First-principles data

[Boltzmann equation in r2SCAN, with Mg's mass set to 60] BeMgTe2 (I-42d, No. 122), temperature: 300, mass of: Mg, mass: 60.0: share of the lattice thermal conductivity that is tunnelling between modes at 300 K by the Boltzmann equation in r2SCAN, with one element's mass changed = 1.00 %, share of the heat-carrying phonons' scattering that is by four-phonon collisions at 300 K by the Boltzmann equation in r2SCAN, with one element's mass changed = 8.0 %, free path beyond which half of the heat is carried at 300 K by the Boltzmann equation in r2SCAN, with one element's mass changed = 129.2 nm, lattice thermal conductivity along a at 300 K by the Boltzmann equation in r2SCAN, with one element's mass changed = 10.89 W/(m K), lattice thermal conductivity along b at 300 K by the Boltzmann equation in r2SCAN, with one element's mass changed = 10.89 W/(m K), lattice thermal conductivity along c at 300 K by the Boltzmann equation in r2SCAN, with one element's mass changed = 9.35 W/(m K)
[Boltzmann equation in r2SCAN, with S's mass set to 127.6] Cd3Te2S (Cc), temperature: 300, mass of: S, mass: 127.6: share of the lattice thermal conductivity that is tunnelling between modes at 300 K by the Boltzmann equation in r2SCAN, with one element's mass changed = 4.01 %, share of the heat-carrying phonons' scattering that is by four-phonon collisions at 300 K by the Boltzmann equation in r2SCAN, with one element's mass changed = 22.4 %, free path beyond which half of the heat is carried at 300 K by the Boltzmann equation in r2SCAN, with one element's mass changed = 123.3 nm, lattice thermal conductivity along a at 300 K by the Boltzmann equation in r2SCAN, with one element's mass changed = 4.00 W/(m K), lattice thermal conductivity along b at 300 K by the Boltzmann equation in r2SCAN, with one element's mass changed = 3.90 W/(m K), lattice thermal conductivity along c at 300 K by the Boltzmann equation in r2SCAN, with one element's mass changed = 4.05 W/(m K)
[Boltzmann equation in r2SCAN, with Mg's mass set to 137] MgBaO2 (P3_121, No. 152), temperature: 300, mass of: Mg, mass: 137.0: share of the lattice thermal conductivity that is tunnelling between modes at 300 K by the Boltzmann equation in r2SCAN, with one element's mass changed = 6.19 %, share of the heat-carrying phonons' scattering that is by four-phonon collisions at 300 K by the Boltzmann equation in r2SCAN, with one element's mass changed = 6.2 %, free path beyond which half of the heat is carried at 300 K by the Boltzmann equation in r2SCAN, with one element's mass changed = 50.4 nm, lattice thermal conductivity along a at 300 K by the Boltzmann equation in r2SCAN, with one element's mass changed = 3.37 W/(m K), lattice thermal conductivity along b at 300 K by the Boltzmann equation in r2SCAN, with one element's mass changed = 3.37 W/(m K), lattice thermal conductivity along c at 300 K by the Boltzmann equation in r2SCAN, with one element's mass changed = 4.33 W/(m K)
[Boltzmann equation in r2SCAN, with Ca's mass set to 137.3] Ga4CaO7 (C2/c, No. 15), temperature: 300, mass of: Ca, mass: 137.3: share of the lattice thermal conductivity that is tunnelling between modes at 300 K by the Boltzmann equation in r2SCAN, with one element's mass changed = 6.54 %, share of the heat-carrying phonons' scattering that is by four-phonon collisions at 300 K by the Boltzmann equation in r2SCAN, with one element's mass changed = 7.8 %, free path beyond which half of the heat is carried at 300 K by the Boltzmann equation in r2SCAN, with one element's mass changed = 44.7 nm, lattice thermal conductivity along a at 300 K by the Boltzmann equation in r2SCAN, with one element's mass changed = 5.30 W/(m K), lattice thermal conductivity along b at 300 K by the Boltzmann equation in r2SCAN, with one element's mass changed = 5.00 W/(m K), lattice thermal conductivity along c at 300 K by the Boltzmann equation in r2SCAN, with one element's mass changed = 7.42 W/(m K)
[Boltzmann equation in r2SCAN, with Pr's mass set to 87.6] ScPrO3 (Pnma, No. 62), temperature: 300, mass of: Pr, mass: 87.6: share of the lattice thermal conductivity that is tunnelling between modes at 300 K by the Boltzmann equation in r2SCAN, with one element's mass changed = 8.23 %, share of the heat-carrying phonons' scattering that is by four-phonon collisions at 300 K by the Boltzmann equation in r2SCAN, with one element's mass changed = 8.1 %, free path beyond which half of the heat is carried at 300 K by the Boltzmann equation in r2SCAN, with one element's mass changed = 50.5 nm, lattice thermal conductivity along a at 300 K by the Boltzmann equation in r2SCAN, with one element's mass changed = 5.15 W/(m K), lattice thermal conductivity along b at 300 K by the Boltzmann equation in r2SCAN, with one element's mass changed = 5.81 W/(m K), lattice thermal conductivity along c at 300 K by the Boltzmann equation in r2SCAN, with one element's mass changed = 5.80 W/(m K)
[Boltzmann equation in r2SCAN, with Na's mass set to 63.5] NbNaS2 (P6_3/mmc, No. 194), temperature: 300, grain: 20, mass of: Na, mass: 63.5: share of the lattice thermal conductivity that is tunnelling between modes at 300 K by the Boltzmann equation in r2SCAN, with one element's mass changed = 0.50 %, share of the heat-carrying phonons' scattering that is by four-phonon collisions at 300 K by the Boltzmann equation in r2SCAN, with one element's mass changed = 18.0 %, free path beyond which half of the heat is carried at 300 K by the Boltzmann equation in r2SCAN, with one element's mass changed = 31.2 nm, lattice thermal conductivity along a at 300 K by the Boltzmann equation in r2SCAN, with one element's mass changed = 15.27 W/(m K), lattice thermal conductivity along b at 300 K by the Boltzmann equation in r2SCAN, with one element's mass changed = 15.27 W/(m K), lattice thermal conductivity along c at 300 K by the Boltzmann equation in r2SCAN, with one element's mass changed = 4.15 W/(m K)
[Boltzmann equation in r2SCAN, with Ge's mass set to 118.7] Sc2GeTe4 (C2/m, No. 12), temperature: 300, grain: 50, mass of: Ge, mass: 118.7: share of the lattice thermal conductivity that is tunnelling between modes at 300 K by the Boltzmann equation in r2SCAN, with one element's mass changed = 21.69 %, share of the heat-carrying phonons' scattering that is by four-phonon collisions at 300 K by the Boltzmann equation in r2SCAN, with one element's mass changed = 23.0 %, free path beyond which half of the heat is carried at 300 K by the Boltzmann equation in r2SCAN, with one element's mass changed = 7.4 nm, lattice thermal conductivity along a at 300 K by the Boltzmann equation in r2SCAN, with one element's mass changed = 0.54 W/(m K), lattice thermal conductivity along b at 300 K by the Boltzmann equation in r2SCAN, with one element's mass changed = 1.10 W/(m K), lattice thermal conductivity along c at 300 K by the Boltzmann equation in r2SCAN, with one element's mass changed = 0.78 W/(m K)
[Boltzmann equation in r2SCAN+rVV10, with Na's mass set to 4] NaGeSbO5 (C2/c, No. 15), temperature: 300, mass of: Na, mass: 4.0: share of the lattice thermal conductivity that is tunnelling between modes at 300 K by the Boltzmann equation in r2SCAN, with one element's mass changed = 7.20 %, share of the heat-carrying phonons' scattering that is by four-phonon collisions at 300 K by the Boltzmann equation in r2SCAN, with one element's mass changed = 21.7 %, free path beyond which half of the heat is carried at 300 K by the Boltzmann equation in r2SCAN, with one element's mass changed = 31.2 nm, lattice thermal conductivity along a at 300 K by the Boltzmann equation in r2SCAN, with one element's mass changed = 5.19 W/(m K), lattice thermal conductivity along b at 300 K by the Boltzmann equation in r2SCAN, with one element's mass changed = 4.23 W/(m K), lattice thermal conductivity along c at 300 K by the Boltzmann equation in r2SCAN, with one element's mass changed = 7.84 W/(m K)
[Boltzmann equation in r2SCAN, with In's mass set to 27] Al2InN3 (Cmc2_1, No. 36), temperature: 300, mass of: In, mass: 27.0: share of the lattice thermal conductivity that is tunnelling between modes at 300 K by the Boltzmann equation in r2SCAN, with one element's mass changed = 0.00 %, share of the heat-carrying phonons' scattering that is by four-phonon collisions at 300 K by the Boltzmann equation in r2SCAN, with one element's mass changed = 3.0 %, free path beyond which half of the heat is carried at 300 K by the Boltzmann equation in r2SCAN, with one element's mass changed = 320.0 nm, lattice thermal conductivity along a at 300 K by the Boltzmann equation in r2SCAN, with one element's mass changed = 117.47 W/(m K), lattice thermal conductivity along b at 300 K by the Boltzmann equation in r2SCAN, with one element's mass changed = 129.99 W/(m K), lattice thermal conductivity along c at 300 K by the Boltzmann equation in r2SCAN, with one element's mass changed = 130.11 W/(m K)
[Boltzmann equation in r2SCAN, with Hg's mass set to 65.4] Zn3HgTe4 (I-42m, No. 121), temperature: 300, mass of: Hg, mass: 65.4: share of the lattice thermal conductivity that is tunnelling between modes at 300 K by the Boltzmann equation in r2SCAN, with one element's mass changed = 2.04 %, share of the heat-carrying phonons' scattering that is by four-phonon collisions at 300 K by the Boltzmann equation in r2SCAN, with one element's mass changed = 26.8 %, free path beyond which half of the heat is carried at 300 K by the Boltzmann equation in r2SCAN, with one element's mass changed = 141.6 nm, lattice thermal conductivity along a at 300 K by the Boltzmann equation in r2SCAN, with one element's mass changed = 6.21 W/(m K), lattice thermal conductivity along b at 300 K by the Boltzmann equation in r2SCAN, with one element's mass changed = 6.21 W/(m K), lattice thermal conductivity along c at 300 K by the Boltzmann equation in r2SCAN, with one element's mass changed = 5.75 W/(m K)
[Boltzmann equation in r2SCAN, with Ge's mass set to 28.1] Nd2GeO5 (P2_1/c, No. 14), temperature: 300, mass of: Ge, mass: 28.1: share of the lattice thermal conductivity that is tunnelling between modes at 300 K by the Boltzmann equation in r2SCAN, with one element's mass changed = 32.63 %, share of the heat-carrying phonons' scattering that is by four-phonon collisions at 300 K by the Boltzmann equation in r2SCAN, with one element's mass changed = 19.9 %, free path beyond which half of the heat is carried at 300 K by the Boltzmann equation in r2SCAN, with one element's mass changed = 6.0 nm, lattice thermal conductivity along a at 300 K by the Boltzmann equation in r2SCAN, with one element's mass changed = 1.40 W/(m K), lattice thermal conductivity along b at 300 K by the Boltzmann equation in r2SCAN, with one element's mass changed = 1.66 W/(m K), lattice thermal conductivity along c at 300 K by the Boltzmann equation in r2SCAN, with one element's mass changed = 1.58 W/(m K)
[Boltzmann equation in r2SCAN, with Sn's mass set to 72.6] Sn2ZrO6 (P-31m, No. 162), temperature: 300, mass of: Sn, mass: 72.6: share of the lattice thermal conductivity that is tunnelling between modes at 300 K by the Boltzmann equation in r2SCAN, with one element's mass changed = 1.68 %, share of the heat-carrying phonons' scattering that is by four-phonon collisions at 300 K by the Boltzmann equation in r2SCAN, with one element's mass changed = 2.3 %, free path beyond which half of the heat is carried at 300 K by the Boltzmann equation in r2SCAN, with one element's mass changed = 63.4 nm, lattice thermal conductivity along a at 300 K by the Boltzmann equation in r2SCAN, with one element's mass changed = 18.53 W/(m K), lattice thermal conductivity along b at 300 K by the Boltzmann equation in r2SCAN, with one element's mass changed = 18.53 W/(m K), lattice thermal conductivity along c at 300 K by the Boltzmann equation in r2SCAN, with one element's mass changed = 17.64 W/(m K)